the reaction SiHN(CH3)2* → N(CH3)2* + SiH* on Si/Ti-terminated C54-TiSi2(131) (axes a < b < c) / rev-vdW-DF2 / length of the breaking N-Si bond in the transition state: 2.37 Å / TS imaginary mode frequency with a frozen slab (absolute value): 137 cm⁻¹ / net charge on the adsorbate at the saddle point (Bader partitioning): -0.47 e / ΔE_ZPE‡ for the forward reaction: -0.03 eV
a free-standing (101) film of 6 cation layers cut from tetragonal (P42/nmc) ZrO2, indexed on a 3.6 × 3.6 × 5.2 Å cell, bare, doped with 1 Sr for Zr and 1 O vacancy per 45 Å² cell, dopants in the second cation layer / one-shot HSE06 on r2SCAN+rVV10 orbitals and geometries (remark: not checked against measurements) / energy to dissolve NaCl-structure SrO in the host and precipitate monoclinic ZrO2: -0.777 eV per Sr
gas-phase reaction ZnMe(iBu) → ZnHMe + Me2C=CH2 / transition-state theory on ωB97M(2)//PBE0-D3(BJ) (remark: not checked against measurements) / common logarithm of the unimolecular rate coefficient in the high-pressure limit (s⁻¹), 200 °C: -7.1 / common logarithm of the unimolecular rate coefficient in the high-pressure limit (s⁻¹), 300 °C: -3.5 / common logarithm of the unimolecular rate coefficient in the high-pressure limit (s⁻¹), 400 °C: -1.0
cyclo[CH(SiH3)CHCHCHCH] adsorbed on Co/Si-terminated CoSi(100) / r2SCAN+rVV10//rev-vdW-DF2 (remark: the same calculation in rev-vdW-DF2 missed its lab check; some starts fell apart, so it may be short-lived; the slab's lower magnetic state isn't used) / E_ad (negative = bound): -2.42 eV / E_f [SiH4(g)/CH4(g)/H2(g) reference]: 4.35 eV
CH2C(C)C(C)CHCHCC* dissociation into CH2C(C)C(C)CHCHC* and C* on Ru(0001) / rev-vdW-DF2 (remark: not checked against measurements) / ΔE_rxn (species adsorbed separately): -0.63 eV
titanium trialuminide [I4/mmm, No. 139], indium diffusing by the vacancy mechanism, at an Al lattice site with a paired Al vacancy, rich limits bounded by the pure elements or by spontaneously forming vacancies, no competing compounds included / optB86b-vdW on r2SCAN geometries (remark: the same calculation in r2SCAN missed its lab check; an upper bound; diffusion in real samples may be far faster) / activation energy of diffusion with equilibrium vacancies, Ti-rich: 2.47 eV / activation energy of diffusion with equilibrium vacancies, Al-rich: 3.01 eV
gas-phase reaction Sn(vinyl)4 → SnH(vinyl)3 + C2H2 / ωB97M(2)//PBE0-D3(BJ) (remark: not checked against measurements) / one-step activation enthalpy at 298 K: 340.1 kJ/mol
OH-terminated amorphous SiO2 (4.1 OH nm⁻²), Hf(NO3)4 adsorbed on a full inhibitor layer of bis(dimethylamino)dimethylsilane (bound by SiMe2(NMe2)2 + H* → SiC4H12N* + C2H7N; 2.1 per nm²), in-plane cell area 1.45 nm² / r2SCAN+rVV10 (remark: not checked against measurements; one patch of a glass that a learned potential made; the slab has a lower form) / E_ads of the molecule (negative = bound): -0.55 eV
amorphous indium gallium zinc oxide with an atomic ratio of In:Ga:Zn = 10:1:1, O atom (bonded to 2 In, 1 Ga and 1 Zn; 3.53 Å from the defect) at interstitial H (charge +1; as a hydroxyl; nearest metals Ga at 2.4 Å, In at 2.6 Å, In at 2.9 Å, In at 3.1 Å and In at 3.3 Å) / DFT-r2SCAN (remark: such values missed their lab check; a learned potential made the glass; includes a lasting rearrangement of the glass) / C_Q(¹⁷O): 2.58 MHz / quadrupolar asymmetry parameter η_Q: 0.28
TiN(111), with a full layer of O in the places of the next N, and H on one O in three, carrying the product of O-H* + MoO2Cl2 → O-MoO2Cl* + HCl, H2 adsorbed, 10 Pa gas pressure, 0.93 nm² cell / transition-state theory on r2SCAN+rVV10 (remark: not checked against measurements; includes a surface proton's move) / log₁₀ of the equilibrium fractional surface coverage of the undissociated molecule at 250 °C, reactions excluded: -8.4
MoOF* → MoF* + O* on Mo(110) already carrying 7.1 × 10¹⁴ N adatoms/cm², slab cell with a surface area of 1.12 nm² / rev-vdW-DF2 (remark: this method missed its lab check on clean surfaces' barriers; the barrier may be too high, as the path starts above the reactants' lowest state; the saddle has no imaginary mode on a rigid slab) / change in transition-state energy from the clean surface, with both energies relative to the gas: 0.18 eV
RuSi growth by thermal ALD on CsCl-type RuSi(110) with Ru/Si termination ([RuCl2(CO)3]2 pulsed first, SiH3CH3 second), doses: 10 Pa for 2 s then 100 Pa for 10 s, with 5 s purges / a mean-field microkinetic model on optB88-vdW//rev-vdW-DF2 (worse than guessing on published processes) (remark: this model missed its lab check; growth from the precursor alone may be false; the model has no sink for the precursor's carbon, so any that stays limits growth; saturation is unsure, as dense layers rebuild the surface; self-limited growth, off the film's composition, with solid C favoured; not yet steady) / net growth per cycle (GPC) of Ru at 100 °C: 0.89 atoms/nm² / net growth per cycle (GPC) of Si at 100 °C: 0.018 atoms/nm²
•Ga≡N3 defect near the interface of SiO2 on polar-face GaN, 0.7 Å into the GaN from interface 1, the Ga face, (0001), of GaN against SiO2, total charge 0, reaction: Ga-H + H2O → Ga-OH + H2 / r2SCAN+rVV10 (remark: one path at one site in one model; an end point may not be fully relaxed; the path dips below its end; not checked against measurements) / reaction energy (negative = exothermic): 2.17 eV
gaseous CoH(CO)⁺, quartet, cation of: carbonylhydridocobalt / PBE0-D3(BJ)//ωB97X-D3(BJ) (remark: a ground state's spin is unsure) / doublet-state electronic energy with respect to the quartet state: 0.20 eV
W(110) (clean surface), ordered monolayer of the carboxylic acid C12H24O2 (R-COOH → RCOO* + ½ H2, R = undecyl), molecular coverage 4.04 nm⁻², 2 per periodic cell / optB88-vdW on rev-vdW-DF2 geometries (remark: this kind of calculation missed its lab check; such changes were mostly too negative; noisy by about 0.05 eV) / work function change upon coating: -1.90 eV
initially bare RuAl(110), after adsorbing 23.9 H per nm², 1.00 nm² cell / r2SCAN+rVV10 (remark: r2SCAN+rVV10's magnetism here may be an artefact; this method missed its lab check on level shifts) / work function Φ: 4.73 eV / ΔWF vs. unmodified surface: -0.10 eV
Mg-Ge co-doped wurtzite GaN with 25% Mg and 25% Ge on the cation sites, cell and ions relaxed to zero stress, single Ga24Mg12Ge12N48 SQS cell / DFT-r2SCAN (remark: the same calculation in r2SCAN+rVV10 missed its lab check) / ε∞ (E ⊥ c): 5.22 / ion-clamped dielectric constant parallel to c: 5.39
Si0.5Ge0.5(100)-(2×1), with one H on each dimer atom, etch step (*Si)2(*SiH)GeH + HF(g) → (*Si)(*SiH)GeHF + *SiH (HF breaking the Ge-Si back bond), at a site where one Ge atom starts bonded to H at 1.54, Si at 2.40, Si at 2.41, Si at 2.44 Å, 1.22 nm² cell / RPBE//r2SCAN+rVV10 (remark: r2SCAN+rVV10 missed its lab check on barriers; a lower path may exist; one random arrangement of the alloy) / activation barrier relative to the adsorbed state: 1.77 eV / energy of the transition state relative to the isolated reactants: 1.81 eV / reverse barrier: 1.25 eV / E_a,overall (largest rise from any state to a later one): 1.81 eV
hafnium(III) nitride [Fm-3m, No. 225], under (001)[110] shear, all other stress components relaxed / DFT-r2SCAN (remark: this method missed its lab check) / theoretical shear strength at the first true-stress peak: 30.8 GPa / normalized ideal shear strength τ_max/G: 0.231
amorphous Si3N4 substrate covered with NH2 at 4.3 per nm² and NH at 4.3 per nm², etch step (*N)2SiF2 + HF(g) + H2O(g) → (*N)SiF3 + *NH + H2O(g) (HF breaking the Si-N back bond, with H2O as the proton's relay; once the site has reacted with 1 HF), central Si with r(Si–F) = 1.59, 1.61 Å and r(Si–N) = 1.73, 1.75 Å before reaction, scissile bond 1.73 Å, A_cell = 1.16 nm² / r2SCAN+rVV10 (remark: one patch of a glass that a learned potential made; one site of one small amorphous model; the surface is metastable, as it has a lower form) / TS Hirshfeld charge (reacting N atom): -0.23 e / TS Hirshfeld charge (reacting F atom): -0.32 e / TS Hirshfeld charge (reacting O atom): -0.25 e
HexSH adsorbed on diamond(100)-(2×1), with one H on each dimer atom, intact molecule, surface coverage 0.99 nm^-2 / r2SCAN+rVV10 (remark: not checked against measurements) / energy of adsorption, negative when adsorption is favorable: -0.61 eV
the gas-phase insertion PtCl2(CO)2 + SiCl2 → Pt(SiCl3)Cl(CO)2 / ωB97X-D3(BJ) / interatomic distance of the former Pt–Cl bond in the product: 3.59 Å / MBO(Pt···Cl) for the cleaved bond in the product: 0.03 / product Pt-Si bond length (bond formed by the reaction): 2.31 Å / product Mayer bond order for the newly created Pt–Si bond: 0.91 / product Si-Cl bond length (bond formed by the reaction): 2.05 Å / product Mayer bond order for the newly created Si–Cl bond: 1.18
short-circuited Ir/BaTiO3/Ir heterostructure (tetragonal P4mm film, all layers (001)-oriented), 17 cation planes thick, ending in TiO2, fcc Ir strained to fit the film, abrupt single-domain model / r2SCAN+rVV10 (remark: this method missed its lab check; carriers spilled into the film in r2SCAN+rVV10, so barriers and fields reflect a pinned band edge, not the interface; includes any change in the interface's bonding) / electron barrier change ΔΦ_n upon polarization switching (away from the electrode minus toward it): 0.70 eV / electron barrier for polarization away from the electrode minus that for polarization toward it, with the difference scaled to a thick film: 1.11 eV / effective screening length λ_eff: 0.142 Å
hydroxylated monoclinic ZrO2 (-111) facet with 4.5 μ-OH groups per nm², surface O atom (bonded to H, O and Zr; donating an H bond to F; 0.2 Å above the adsorbate-free surface's top heavy atom) beside reacted F2 (split into 2 × F (on Zr)), surface coverage 0.75 nm⁻² / PBEsol ΔSCF on r2SCAN+rVV10 geometries (remark: its lab check passed, but had no case like this; other products may be lower; less sure, as electrons probably drifted into a level that the hole pulls down) / E_B(O 1s) (adsorbate-free surface E_vac = 0, calibrated to one experimental line): 538.53 eV / O 1s chemical shift referenced to the substrate's own O 1s line: 3.70 eV